Simulation summary

HSE06 hybrid DFT predicts that La2CuMnPO2Te (P4/nmm, #129) has a theoretical bandgap energy of 1.34 eV. r2SCAN meta-GGA predicts that FeSiN2 (Pna21) has a ρ of 4.49 g/cc, an energy above the convex hull of competing phases of 75 meV atom⁻¹ and an E_coh of 5.45 eV/atom. r2SCAN meta-GGA predicts that K3CS3Cl (R-3c) has a total magnetic moment per atom of 0.00 μ_B/atom. r2SCAN meta-GGA gives LaTiAg6 (R3m, #160) a formation energy per atom of -0.02 eV/atom.